Calculated properties

According to r2SCAN+rVV10, CuZn2GaO4 [Pmn21] (partner: Pt(111)) has a work of adhesion to Pt(111) by r2SCAN+rVV10 of 1.65 J/m², a wetting ratio with Pt(111) by r2SCAN+rVV10 of 0.39 and an energy of the interface with Pt(111) by r2SCAN+rVV10 of 1.41 J/m².

According to r2SCAN+rVV10, orthorhombic ZnSrO₂ [Pnma] (partner: Pt(111), face: (0 0 1)) has a work of adhesion to Pt(111) by r2SCAN+rVV10 of 1.74 J/m².